Formula, Space group, System, Functional, Remark, Surface energy [J/m²]
TiIrO4, Pmn21, "(100) surface, 9.2 Å film", DFT (LDA), doubtful: it includes the strain energy of another functional's geometry, 2.37
InPdRhY (1 1 0), F-43m, 7.0-Å-thick slab, DFT-PBEsol, -, 1.21
HfPt₇ (1 0 0), I4/mmm, 9.9-Å-thick slab, vdW-DF3-opt2, doubtful: it includes the strain energy of another functional's geometry, 2.37
Ag₅Cu (0 1 0), Amm2, 7.0-Å-thick slab, PET-OMAD-S (machine-learned potential), -, 1.24